First-principles data

crystal & symmetry & theory & energy separation ΔE to the next valence band [eV] \\
\hline
Rb$_{2}$HfW$_{3}$O$_{12}$ & R$\bar{3}$m, rhombohedral & r2SCAN & 0.00 \\